First-principles data

At the DD-RSH-CAM level, C₁₀H₁₆N₂Se₂ (P1̄) (under 1 GPa pressure) shows a theoretical minimum direct energy gap of 4.792 eV.
According to evGW0@r2SCAN, C₂H₆N₁₀O₂ (P1̄) (under 4.5 GPa pressure) has a theoretical minimum direct energy gap of 5.803 eV.